DFT results

CoPdNi in Imm2 / MACE-MPA-0 (machine-learned potential) / formation energy from the elements: 0.05 eV per atom
LaPdCuGa in R3m / DFT-r2SCAN / formation energy from the elements: -0.60 eV per atom
Hg₂MnPN₄ in Fmm2 / r²SCAN-L (remark: doubtful: it includes the strain energy of another functional's geometry) / formation energy from the elements: 0.21 eV per atom
AuPd4 in Immm / PET-OMat-S (machine-learned potential) / formation energy from the elements: -0.04 eV per atom
FeRh₄ZnSn₂ in P4/mmm / MACE-MPA-0 (machine-learned potential) (remark: not the ground state) / formation energy from the elements: -0.40 eV per atom
SrBi₂S₄ in R3̄m / r²SCAN+rVV10 (remark: doubtful: it includes the strain energy of another functional's geometry) / formation energy from the elements: -1.03 eV per atom
MnZnSc₄Se₈ in F4̄3m / PET-OMat-S (machine-learned potential) / formation energy from the elements: -1.37 eV per atom
Hf5Zn4Al in P4/mmm / DFT-r2SCAN / formation energy from the elements: -0.24 eV per atom
Cu₂ZnGeSe₄ in I4̄ / DFT-r2SCAN / formation energy from the elements: -0.44 eV per atom
CdB₂C₈N₈ in P3̄m1 / rev-vdW-DF2 / formation energy from the elements: 0.22 eV per atom
CoSbS in P2₁/c / DFT-PBEsol / formation energy from the elements: -0.46 eV per atom
Mg₂HgZnSe₄ in R3m / DFT-PBEsol / formation energy from the elements: -0.80 eV per atom
MgPdGa in I4mm / WC / formation energy from the elements: -0.58 eV per atom
Ta2CuCS2 in P3m1 / DFT (LDA) (remark: doubtful: it includes the strain energy of another functional's geometry) / formation energy from the elements: -0.85 eV per atom
BaAuLiGe₂ in I4̄m2 / DFT-r2SCAN / formation energy from the elements: -0.58 eV per atom
AuZn₂Ag in P4/mmm / PET-MAD-S 1.6 (machine-learned potential) / formation energy from the elements: -0.14 eV per atom